At the HISS level, a neutral W-on-Ta antisite in intermetallic TaW5 (space group No. 12) (36 atoms per supercell) shows an average DOS within approximately ±0.4 eV of the Fermi level of 0.271 states/eV per atom.
According to HSE06 hybrid DFT, the magnesium bismuth nitride Mg6Bi2N (space group No. 225) has an enthalpy of formation of -0.35 eV atom⁻¹.